DFT results

SiO2 on Si(110), model 2, Si dangling bond (backed by three Si, a centre of the Pb family) near the interface, 2.2 Å from interface 2 on the Si side
functional: r2SCAN
remark: one site in one model; one charge is only metastable; the same calculation in HSE06 failed its lab check
+1/0 CTL with respect to the VBM of Si: -0.05 eV

interstitial H near the interface of HfO2/SiO2 on Si(110), 0.1 Å into the amorphous SiO2 from interface 3, the second interface of SiO2 with HfO2, bonded to 1 O at charge +1, bonded to 2 Hf at charge -1
functional: HSE06
remark: one site in one model; one charge is only metastable; this method missed its lab check
+1/0 CTL with respect to the VBM of Si: 2.44 eV
Ec − E(+1/0), Si: -1.32 eV
thermodynamic transition level ε(+1/0) relative to the valence band maximum of amorphous HfO2: 5.03 eV
trap level (+1/0) below EC of a-HfO2: 0.53 eV
thermodynamic transition level ε(+1/0) relative to the valence band maximum of amorphous SiO2: 5.69 eV
trap level (+1/0) below EC of a-SiO2: 1.78 eV